Simulation summary

Calculations on N2OTi2 [Cmc2_1] (+2% uniaxial deformation along [100]) with GLLB-SC (remark: doubtful: the k-points may have missed a band edge, or a crossing of bands) yield an effective mass of electrons of 1.07 m₀.
With MACE-MPA-0 (machine-learned potential), we obtain for the scandium niobium oxide ScNbO4 [P-4m2] (P = 8 GPa) (remark: without LO-TO splitting) an ω_max(Γ) of 652 1/cm.
Calculations on ordered Mg0.5Cd0.5Se [R3m] with PBEsol+D3 yield a volume per atom of 26.9 Å³ per atom.
With PBEsol, we obtain for AsO3Sn [Fm-3m] an effective mass of electrons of 0.24 m₀.
Calculations on the rhodium iridium oxide RhIrO4 [Cmmm] (P = 12 GPa) with PBEsol yield a largest Ir–ligand distance in the first coordination shell of 1.952 Å and a relative volume change of -3.918 %.
Calculations on the strontium zirconium lead oxide Sr2ZrPbO6 [Fm-3m] with r2SCAN yield a lowest zone-centre optic mode frequency (negative when imaginary) of -186.8 1/cm.
Calculations on ordered NaI0.5Br0.5 [P4/mmm] with r2SCAN yield a formation energy of -1.74 eV atom⁻¹.
With PW91, we obtain for Ru3Co2Ni [P-3m1] (on the lattice of Fe3Co2Ni) a magnetic moment of 0.44 μB/atom.